When VSe2 (Pnnm) is calculated with r2SCAN+rVV10, the shear modulus is 46 GPa and the Young's modulus is 116 GPa.
We ran r2SCAN on barium yttrium oxide (#62) and found that its shear modulus is 64 GPa and its Young's modulus is 163 GPa. When it is measured, the Young's modulus is 108 GPa (orthorhombic).
We ran r2SCAN+U+rVV10 on titanium(IV) fluoride (#88) and found that its shear modulus is 20 GPa and its Young's modulus is 48 GPa.
When platinum monosulfide (#84) is calculated with r2SCAN, the shear modulus is 56 GPa and the Young's modulus is 150 GPa.
When orthorhombic gadolinium disilicate (#62) is calculated with r2SCAN, the shear modulus is 61 GPa and the Young's modulus is 156 GPa.
We ran r2SCAN on Co9ZnGe2 (P63/mmc) and found that its shear modulus is 77 GPa and its Young's modulus is 204 GPa.
We ran r2SCAN on HMo5TaTe8 (#2) and found that its shear modulus is 18 GPa and its Young's modulus is 45 GPa.
We ran r2SCAN+U on CuMnNiO4 (#91) and found that its shear modulus is 64 GPa and its Young's modulus is 171 GPa.
We ran r2SCAN on NaS10V8 (#6) and found that its shear modulus is 34 GPa and its Young's modulus is 84 GPa.
We ran r2SCAN+U on Fe2O7Zn4 (#12) and found that its shear modulus is 21 GPa and its Young's modulus is 54 GPa.
We ran r2SCAN on As32NiOs15 (#12) and found that its shear modulus is 128 GPa and its Young's modulus is 309 GPa.
When C2Hf2NZr (#194) is calculated with r2SCAN, the shear modulus is 189 GPa and the Young's modulus is 453 GPa.
We ran r2SCAN+rVV10 on OsAlSb (Cmce) and found that its shear modulus is 55 GPa and its Young's modulus is 145 GPa.
When CoTaTe4 (#31) is calculated with r2SCAN+rVV10, the shear modulus is 22 GPa and the Young's modulus is 54 GPa.
When Fe12Na12O48SeTe7 (#148) is calculated with r2SCAN+rVV10, the shear modulus is 50 GPa and the Young's modulus is 130 GPa.
We ran r2SCAN+rVV10 on FI13Nb6 (#20) and found that its shear modulus is 10 GPa and its Young's modulus is 25 GPa.
We ran r2SCAN on CGa2PdTa3 (#227) and found that its shear modulus is 131 GPa and its Young's modulus is 327 GPa.
We ran r2SCAN+rVV10 on Cs2O2Zn (#72) and found that its shear modulus is 9 GPa and its Young's modulus is 24 GPa.
When Na2O6TeZr (#146) is calculated with r2SCAN, the shear modulus is 39 GPa and the Young's modulus is 99 GPa.
When LiPa3O8 (Pm-3m) is calculated with r2SCAN, the shear modulus is 83 GPa and the Young's modulus is 217 GPa.
We ran r2SCAN+U on BO28Ti7V8 (#1) and found that its shear modulus is 57 GPa and its Young's modulus is 151 GPa.
We ran r2SCAN on CaPb3Ru4O14 (R-3m) and found that its shear modulus is 88 GPa and its Young's modulus is 222 GPa.
We ran r2SCAN on OZr2 (#162) and found that its shear modulus is 95 GPa and its Young's modulus is 240 GPa.
We ran r2SCAN+U on Li2Ni7O8 (P-3m1) and found that its shear modulus is 101 GPa and its Young's modulus is 255 GPa.
When C12Ca4Pd3 (#164) is calculated with r2SCAN, the shear modulus is 69 GPa and the Young's modulus is 173 GPa.
When Mo2Pt3Re (#51) is calculated with PBEsol, the shear modulus is 153 GPa and the Young's modulus is 396 GPa.
When cubic yttrium hydride oxide (#216) is calculated with r2SCAN, the shear modulus is 80 GPa and the Young's modulus is 200 GPa.
We ran r2SCAN+rVV10 on Nb4Sr3Zn10 (#187) and found that its shear modulus is 30 GPa and its Young's modulus is 77 GPa.
When GdHf16V(CN2)9N18 (P3m1) is calculated with r2SCAN, the shear modulus is 33 GPa and the Young's modulus is 92 GPa.
When Ba2CoO6Sb (#38) is calculated with r2SCAN+U, the shear modulus is 70 GPa and the Young's modulus is 177 GPa.
We ran r2SCAN+rVV10 on BeCd2MgS4 (#82) and found that its shear modulus is 25 GPa and its Young's modulus is 68 GPa.
We ran r2SCAN on N29Ti22 (#12) and found that its shear modulus is 144 GPa and its Young's modulus is 358 GPa.